Simulation summary

We ran PBE-D3(BJ) on MER-type SiO2 at 270 K and 1 bar and found that its energy above the quartz form is 13.1 kJ/mol per T.
When cancrinite-type AlPO4 at 2 bar and 365 K is calculated with PBE-D3(BJ), the energy above the quartz form is 10.4 kJ/mol per T.